Calculated properties

| crystal | symmetry | system | method | remark | result |
|---|---|---|---|---|---|
| zinc-blende CdTe | - | cadmium-site iridium (Ir(Cd)) | HSE | spin-orbit coupling matters here, and is left out; less sure for a partly filled d or f shell | acceptor ionization energy (1−/0) 1.45 eV; (1−/0) CTL below the CBM 0.12 eV |
| rutile SnO2 | P42/mnm | Pt on Sn's site | G₀W₀@r²SCAN + r²SCAN relaxation energies | spin-orbit coupling matters here, and is left out; less sure for a partly filled d or f shell; the host's gap may be too narrow; not converged with the cell's size; not checked against measurements | (0/1+) CTL above the VBM 1.05 eV |
| Mg interstitial in a-Y2O3 | - | mean over the most stable site of each cell | DD-PBE0 on r²SCAN geometries | not checked against measurements; a learned potential made the glass; charge or spin leaves the guest in some cells; a charge between them is left out, as it didn't stay on the guest | (0/2+) CTL above the VBM 4.92 eV |
| ordered Mg0.75Cd0.25Te | No. 215 | tellurium-site boron (B(Te)), chemically ordered alloy | G₀W₀@r²SCAN + r²SCAN+rVV10 relaxation energies | spin-orbit coupling matters here, and is left out; the host's gap may be too narrow; not converged with the cell's size; not checked against measurements | (2+/3+) CTL above the VBM 0.95 eV |